{"formula": "a-InGaZnO4 at a low density of 4.75 g/cm³", "case": "O atom (bonded to 1 In and 2 Zn; 3.97 Å from the defect) at interstitial H (charge -1; as a hydroxyl; nearest metals Zn at 2.6 Å, In at 2.8 Å, In at 2.8 Å, Zn at 2.9 Å and Zn at 3.1 Å)", "xc": "HSE06 on r²SCAN geometries", "remark": "such values missed their lab check; a learned potential made the glass; it may ionize in a larger cell; metals trap two of the electrons, and in HSE06 such forms are almost never as stable as charge +1", "¹⁷O quadrupolar coupling constant C_Q [MHz]": 6.61}